{"compound": "PtCu2", "space_group": "P-3m1, trigonal", "system": "(11-20) surface plane, film thickness 5.3 Å", "method": "DFT (PBEsol)", "D(E) averaged from about 0.2 eV below to about 0.2 eV above E_F [states/eV per atom]": 0.412}
{"compound": "Si4GeSn3", "space_group": "P3m1", "method": "r2SCAN meta-GGA", "D(E) averaged from about 0.4 eV below to about 0.4 eV above E_F [states/eV per atom]": 0.033}